First-principles data

Task: estimate the r2SCAN+rVV10//rev-vdW-DF2 result for CH3OH(ads) → CH2OH(ads) + H(ads) on Ru(0001) at a CH2CHCHCH2 precoverage of 2.0 nm⁻² (simulation cell of 1.02 nm² in the surface plane) (remark: the same calculation in rev-vdW-DF2 missed its lab check on clean surfaces' barriers).
Answer: activation barrier from the adsorbed reactant 0.73 eV and reverse activation barrier from the separately adsorbed products 1.00 eV

Task: estimate the r2SCAN+rVV10//rev-vdW-DF2 result for the reaction Ir(cod)(Cp)* → Ir(cyclo[CCHCHCHCH])(cod)* + H* on Ir(211) (cod: 1,5-cyclooctadiene) (remark: the same calculation in rev-vdW-DF2 missed its lab check; an adsorbate's ring lies on the surface, and has nearly left its metal; the barrier may be far too high, as the path may not begin at the reactant's lowest pose; DFT didn't follow the whole path).
Answer: activation barrier from the adsorbed reactant 1.17 eV

Q: What does rev-vdW-DF2 give for the reaction SiH2I2* → SiHI2* + H* on Si-terminated C54-TiSi2(111) precovered with 3.9 (Cp) per nm² (simulation cell of 1.82 nm² in the surface plane) (remark: this method missed its lab check on clean surfaces' barriers; an adsorbed state may be short-lived; it may split as it lands; the layer has a lower arrangement that the search missed; the layer rearranges into a higher form than its reference, and a lower one may exist; only an estimate, as no saddle converged)?
A: The activation barrier from the adsorbed reactant is 1.08 eV.

Q: What does RPBE//rev-vdW-DF2 give for the reaction HCHO* → CH2* + O* on Rh(111) precovered with 11.9 F per nm² (1.01 nm² cell) (remark: the barrier may be too high, as the path starts above the reactants' lowest state; the layer rearranges into a higher form than its reference, and a lower one may exist)?
A: The activation barrier from the adsorbed reactant is 3.64 eV, the reverse activation barrier from the separately adsorbed products is 2.34 eV, the energy of the transition state relative to the gas-phase reactant is 3.27 eV and the energy of the transition state less that on the clean surface, both relative to the gas is 2.49 eV.